Within MS0, Ag$_6$AsPTe$_8$ (Pm) (remark: doubtful: it includes the strain energy of another functional's geometry) is found to have an enthalpy of formation of 0.00 eV/atom.
HfPdCo (I4mm) was studied in LDA (remark: doubtful: it includes the strain energy of another functional's geometry), where its enthalpy of formation equals -0.35 eV/atom.
Within PBEsol, NiPt5Zn4 (P4/mmm) is found to have an enthalpy of formation of -0.45 eV/atom.
MoZnO$_2$ (R$\bar{3}$m) was studied in r2SCAN, where its enthalpy of formation equals -1.37 eV/atom.
Within r2SCAN+rVV10, C24H16N2 (P21/c) is found to have an enthalpy of formation of -0.01 eV/atom.
Within PBEsol, LaNi$_2$SiN (Cmcm) is found to have an enthalpy of formation of -0.86 eV/atom.
InAl$_2$N$_2$P (P3m1) was studied in AM05 (remark: doubtful: it includes the strain energy of another functional's geometry), where its enthalpy of formation equals -0.45 eV/atom.
Within PET-OMat-S (machine-learned potential), MnFe$_3$Co$_2$Ni$_4$ (Pmm2) is found to have an enthalpy of formation of -0.01 eV/atom.
Ru$_2$CoAl$_4$ (R$\bar{3}$m) was studied in LAK, where its enthalpy of formation equals -0.46 eV/atom.
Mg6CuGa2 (P-62m) was studied in MS1, where its enthalpy of formation equals -0.13 eV/atom.
Within optB88-vdW, MgHfNbC (P2/m) (remark: doubtful: it includes the strain energy of another functional's geometry) is found to have an enthalpy of formation of -0.41 eV/atom.
ordered Hf$_{0.5}$Zr$_{0.5}$In$_3$ (P4/nmm) was studied in PET-MAD-S 1.6 (machine-learned potential), where its enthalpy of formation equals -0.26 eV/atom.